Computed values

HSE06+D3(BJ) predicts that a two-dimensional crystal of ZrSnS4 (#12) (number of layers: 2) has a CBM depth below vacuum of 5.18 eV. AM05 gives Zr2NbBi(110) (#123) (10.4-Å-thick slab) (remark: doubtful: it includes the strain energy of another functional's geometry) a surface energy γ of 1.39 J m-2. PBEsol predicts that the (11-20) surface of Hf2TiSiC4 (P3m1) (5.1 Å film) has a CBM depth below vacuum of 2.80 eV. r²SCAN+rVV10 predicts that Se8Te3O (#5) (remark: doubtful: it relaxed to a cell whose proportions differ from the given one's by over 8%) has a ΔEf of -0.01 eV per atom. TM gives scandium monotelluride (ScTe) (#194) a mean density of states in a window of roughly ±0.4 eV centred on EF of 0.655 states/eV per atom. PBEsol predicts that Ba2CrF6 (#64) has a net spin moment of 0.44 Bohr magnetons per atom. PBEsol gives a neutral Sc antisite on the Ir site in Cu3Au-type ScIr3 (supercell size: 32 atoms) a mean density of states in a window of roughly ±0.4 eV centred on EF of 0.904 states/eV per atom. r²SCAN+rVV10 predicts that Bi3GaS3TeSe2 (#6) has a calculated energy band gap of 0.84 eV. HSE12 predicts that a Zn-for-Ga substitution (site 3 of 3) in ScRh6Ga5 (#12) (1 of 15 replaced) has a mean density of states in a window of roughly ±0.4 eV centred on EF of 0.170 states/eV per atom. r²SCAN gives Na3LiC2O6 (P-6m2) a CBM effective mass of 0.67 m0. vdW-DF3-opt1 predicts that the (110) surface of TlInF3 (C2/m) (8.4 Å film) (remark: doubtful: it includes the strain energy of another functional's geometry) has a surface energy γ of 0.31 J m-2. PBEsol gives a neutral N interstitial in Co2NiCuAl4 (#38) (pure-element reservoirs, 32-atom supercell) an E_form of 1.31 eV. PBEsol predicts that LaFe(11-20) (#166) (3.9-Å-thick slab) has a vacuum work function of 3.07 eV. LDA gives a S-for-Se substitution (site 4 of 7) in Pb6Sn2Se7Te (#6) (1 of 14 replaced) (remark: doubtful: it includes the strain energy of another functional's geometry) a substitutional energy of -0.04 eV. HSE06 gives 5H-CaAlSi (P-6m2) a mean density of states in a window of roughly ±0.4 eV centred on EF of 0.264 states/eV per atom. TM gives Ba2Au6Tl3In3 (#6) (remark: doubtful: it includes the strain energy of another functional's geometry) a ΔEf of -0.35 eV per atom. GW (G0W0@r²SCAN) predicts that ZnSnSi2O7 (C2/c) has a calculated largest gap near EF of 5.594 eV and a calculated energy of the lowest unoccupied state relative to the highest occupied state of 5.594 eV. r²SCAN predicts that Pd8Al2Sb(100) (#12) (6.6-Å-thick slab) has a surface energy γ of 1.74 J m-2. PBEsol gives Cs2SnZn2Te4 (#12) a K0 of 23 GPa. r²SCAN gives an As-for-S substitution in RbEuS2 (#166) (1 of 14 replaced) a substitutional energy of 2.55 eV. LDA gives As14Be2Te19 (#1) (dopants on mutually distant sites) (remark: doubtful: it includes the strain energy of another functional's geometry) a pair interaction energy E_int (negative values indicate attraction) of -1.003 eV. AM05 predicts that a neutral missing Ni atom (11-fold site) in Sc2Ni3Sn2 (#160) (supercell size: 28 atoms) has a mean density of states in a window of roughly ±0.4 eV centred on EF of 0.658 states/eV per atom. PBEsol gives the (110) surface of Pd4SiP (I41/amd) (8.0 Å film) (remark: doubtful) a mean density of states in a window of roughly ±0.2 eV centred on EF of 0.412 states/eV per atom. PBEsol predicts that Sr2AuAl (#160) has a K0 of 23 GPa. r²SCAN gives a Cd-for-Ga substitution (next to 6 Ga and 6 Ti) in Ti3TaGa2N2 (#156) (1 of 8 replaced) a substitutional energy of 1.12 eV. optB86b-vdW predicts that the neutral As self-interstitial in Ga3Al2N2As3 (#8) (pure-element reservoirs, 40-atom supercell) (remark: doubtful: it includes the strain energy of another functional's geometry) has an E_form of 2.63 eV. r²SCAN predicts that a neutral Ti antisite on the Nb site in Ba3Nb2TiO9 (#164) (supercell size: 30 atoms) has an avg. 1NN radial relaxation around the defect (+ outward, − inward) of -0.007 Å and a maximum host-atom displacement of 0.060 Å. HSE06 predicts that the (0001) surface of Zr3NO (R-3) (10.4 Å film) has a vacuum work function of 4.19 eV. HISS gives N substituting for S (site 1 of 3) in BaCaGeS4 (P21/m) (1 in 16) a calculated largest gap near EF of 2.748 eV, a calculated energy of the lowest unoccupied state relative to the highest occupied state of 2.748 eV, a net magnetic moment of the simulation cell (spin only) of 1 μ_B and a maximum site-projected spin moment of 0.663 μ_B. PBEsol gives an Er-for-Sr substitution (8-fold site) in strontium hafnate (SrHfO3) (#63) (1 of 8 replaced) (remark: doubtful) a net magnetic moment of the simulation cell (spin only) of 2.259 μ_B and a maximum site-projected spin moment of 2.261 μ_B. r²SCAN+D3(BJ)-ATM predicts that a neutral missing W atom (site 1 of 2) in W2Ru3Ir3 (#6) (supercell size: 32 atoms) has a mean density of states in a window of roughly ±0.4 eV centred on EF of 0.732 states/eV per atom. HSE03 gives the (100) surface of Pd6ZnSi (I4/mmm) (4.0 Å film) (remark: doubtful: it includes the strain energy of another functional's geometry) a surface energy γ of 1.19 J m-2.